First-principles data

With DFT (PBEsol), we obtain for the Sc_Zn defect in indium gallium zinc oxide (InGaZnO₄) (space group R3m) (on 1 of 4 sublattice sites) an energy of substitution of -3.9 eV.

With SevenNet-0 (machine-learned potential), we obtain for Zr₅NiZn₄ (space group P4/mmm) a V/N of 18 Å³ per atom.

With r2SCAN meta-GGA, we obtain for the Br_Te defect (site 1 of 4) in Sn₅Te₇ (space group P-3m1) (on 1 of 21 sublattice sites) (remark: doubtful: it includes the strain energy of another functional's geometry) an energy of substitution of -0.9 eV.

Calculations on the (001) surface of Pd₆AgZn₂ (space group Fmmm) (12.0 Å thick film) with DFT (PBEsol) yield a specific surface energy of 1.8 J/m2.

With DFT-LDA, we obtain for the (001) surface of Sc₄BBi₂ (space group I4/mmm) (7.5 Å thick film) a vacuum work function of 3.0 eV.

Calculations on the (10-10) surface of Ti₃MoAl₂ (space group P-3m1) (11.6 Å thick film) with HSE06 hybrid DFT yield a theoretical VBM–CBM gap of 0.0 eV.

With r2SCAN meta-GGA, we obtain for the Sc_Ta defect in monoclinic lanthanum orthotantalate (space group P2₁/c) (on 1 of 4 sublattice sites) a lattice parameter a of 7.609 Å, a cell length b of 5.615 Å, a c-axis length of 7.907 Å, an average nearest-neighbor distance at the 6-coordinate dopant site of 2.103 Å and a relative variation of the volume per atom of 1.436 %.

With r2SCAN meta-GGA, we obtain for the neutral V_Sr defect (next to 4 Ga and 12 Zn) in Sr₃Zn₈Ga₃ (space group P-1) (supercell of 28 atoms) a mean radial shift ⟨Δr⟩ of the defect's first neighbours (negative if inward) of -0.083 Å and a maximum change in position of a host atom of 0.496 Å.

With r2SCAN meta-GGA, we obtain for Mg₂Zr₄In₉Pb (space group P1) (distant dopant pair) a D(E) averaged from about 0.4 eV below to about 0.4 eV above E_F of 0.458 states/eV per atom and a binding energy E_b of the defect pair (negative for attraction) of -0.076 eV.

Calculations on Rb2Ag2GeS4 (space group C2/c) with HSE06 hybrid DFT yield a lattice parameter a of 7.686 Å, a cell length b of 22.51 Å and a c-axis length of 6.399 Å.

Calculations on NaTlO₂ (space group I4₁/amd) with r2SCAN+rVV10 yield a V/N of 13 Å³ per atom.

Calculations on the Se_I defect (5-fold site) in Cs₃LaI₆ (space group P4₂/m) (on 1 of 24 sublattice sites) with r2SCAN+D4 yield a theoretical maximum gap around the Fermi energy of 2.115 eV and a theoretical energy gap between occupied and unoccupied states of 1.179 eV.

With MS-B86bl, we obtain for LaYPS (space group R3m) (remark: doubtful: it includes the strain energy of another functional's geometry) a heat of formation of -1.9 eV per atom.

Calculations on V substituting for Nb in TaNb2MoCo8 (space group P-4m2) (1 in 4) with DFT (PBEsol) (remark: doubtful) yield a total spin magnetic moment of the cell of 3.618 μB.

With HSE06 hybrid DFT, we obtain for HfTiZn₂ (space group Fm-3m) a D(E) averaged from about 0.4 eV below to about 0.4 eV above E_F of 0.352 states/eV per atom.

Calculations on Hf₂NbC₃ (space group P-3m1) with vdW-DF-cx yield a D(E) averaged from about 0.4 eV below to about 0.4 eV above E_F of 0.256 states/eV per atom.

Calculations on the neutral V_Ga defect in MgPd₄Zn₂Ga (space group P4/mmm) (32 atoms per supercell, pure elements as reference) with vdW-DF-cx (remark: doubtful: it includes the strain energy of another functional's geometry) yield a formation enthalpy of 2.0 eV.

With vdW-DF3-opt2, we obtain for Mg₃PdAl₃Ge₂ (space group P-62m) a heat of formation of -0.4 eV per atom.

With DFT (PBEsol), we obtain for the (001) surface of Mg₅Au₆Ga (space group Immm) (20.8 Å thick film) a specific surface energy of 1.0 J/m2.

With r2SCAN meta-GGA, we obtain for the (11-20) surface of KIrSe2 (space group R-3m) (7.7 Å film) a specific surface energy of 0.8 J/m2.

Calculations on the (11-20) surface of RbFeO₆I (space group P312) (7.5 Å thick film) with r2SCAN meta-GGA yield a maximum spin magnetic moment on a single atom of 4.005 μB.

With HSE06 hybrid DFT, we obtain for the (001) surface of ZnO (space group Pnma) (13.0 Å film) a mean nearest-neighbor separation of 1.900 Å, a film thickness t from the outermost nuclear positions of 10.64 Å and a separation of the closest pair of atoms of 1.859 Å.

Calculations on Mo substituting for Mg in MgC2 (space group P42/mnm) (1 in 16) with DFT (PBEsol) yield a theoretical maximum gap around the Fermi energy of 0.870 eV and a theoretical energy gap between occupied and unoccupied states of 0.383 eV.

Calculations on the (100) surface of LaZnAl (space group Imm2) (4.6 Å film) with HSE06 hybrid DFT yield a D(E) averaged from about 0.2 eV below to about 0.2 eV above E_F of 0.887 states/eV per atom.

Calculations on Tl₂SeBr₆ (space group I4/m) with DFT (PBEsol) (remark: without LO-TO splitting) yield a highest optical phonon frequency at Γ of 215 cm-1.

With DFT (PBEsol), we obtain for magnesium pyrovanadate (Mg₂V₂O₇) (space group C2/m) a hole eff. mass (directional harmonic avg.) of 2.037 m0, an isotropic shear modulus μ (Hill approximation) of 43.27 GPa, a Hill-averaged Young's modulus of 114.9 GPa, a Poisson's ratio (Voigt–Reuss–Hill average) of 0.327 and a longitudinal sound velocity v_l (polycrystalline) of 7.159 km s⁻¹.

Calculations on CaTi₂O₄ (space group Cmcm) with r2SCAN+SOC yield a D(E) averaged from about 0.4 eV below to about 0.4 eV above E_F of 0.419 states/eV per atom.

Calculations on Mg₆S₅Te (space group C222) with r2SCAN meta-GGA yield a CBM effective mass of 0.32 m0.

Calculations on rhodium(IV) oxide (RhO₂) (space group Pa-3) with r2SCAN meta-GGA yield a D(E) averaged from about 0.4 eV below to about 0.4 eV above E_F of 0.653 states/eV per atom.

Calculations on the (110) surface of AgInBi (space group F-43m) (9.6 Å thick film) with DFT-LDA (remark: doubtful) yield a D(E) averaged from about 0.2 eV below to about 0.2 eV above E_F of 0.602 states/eV per atom.

Calculations on the (10-11) surface of Ca₄Se₃ (space group R-3m) (10.6 Å thick film) with MGGAC yield a vacuum work function of 4.0 eV.

Calculations on the (11-20) surface of LaY4Se5 (space group R-3m) (8.1 Å film) with r2SCAN+D3(BJ) yield a D(E) averaged from about 0.2 eV below to about 0.2 eV above E_F of 0.588 states/eV per atom.